Q: What does HISS give for the (10-11) Cu3 Ir2 surface in R-3m (4.6 Å film)?
A: The work function is 4.85 eV.

Q: What does rMS-RPBEl give for the (1 0 1) In4 Pd1 surface in P4/nbm (8.5 Å film)?
A: The work function is 4.01 eV.

Task: estimate the r²SCAN result for the (0 0 1) Au1 Li2 Sn2 surface in I4_1/amd (14.7 Å film).
Answer: work function 3.89 eV

Q: What does r2SCAN+SOC give for the (1 1 0) As1 Ta3 surface in I-4 (14.5 Å film)?
A: The work function is 3.71 eV.